r2SCAN+rVV10 predicts that Ti_4 on bare Si(100)-p(2×2) featuring buckled surface dimers, no passivation (lowest-lying isomer found, unreacted with the support) (remark: this method missed its lab check; may include a change of the surface itself; an atom lies within the surface; a much lower form may have been missed; the flat form isn't level) has a binding energy per atom against isolated adatoms (positive if bound) of -0.12 eV, an energy per atom relative to the bulk metal of -0.09 eV and a binding energy per atom against free atoms (positive if bound) of 4.96 eV. r2SCAN+rVV10 gives a 6-atom Cu cluster on TiN(111), with a full layer of F in the places of the next N (lowest form found, unreacted with the surface) (remark: this method missed its lab check; an idealized termination) a binding energy per atom against isolated adatoms (positive if bound) of 2.01 eV, an energy to detach one atom as an isolated adatom of 2.84 eV, an energy per atom relative to the bulk metal of 1.92 eV, a binding energy per atom against free atoms (positive if bound) of 2.22 eV, an energy to split into adsorbed clusters of 4 and 2 atoms of 2.98 eV and an energy to split into adsorbed clusters of 3 and 3 atoms of 3.24 eV.